First-principles data

At the DFT-PBE level, ReAl₆ (Cmcm) (+2.4% uniaxial strain along [100]) shows a maximum distance from Re to its first-shell neighbors of 2.725 Å.
According to DFT-PBE, Re₃B (Cmcm) (+2% uniaxial strain along [010]) has a maximum distance from Re to its first-shell neighbors of 2.262 Å and an average transverse strain of -0.641 %.
At the DFT-PBE level, rhenium tetraboride (Immm) (+1.5% biaxial strain in the (010) plane) shows a maximum distance from Re to its first-shell neighbors of 2.315 Å and a (010) out-of-plane strain of -0.869 %.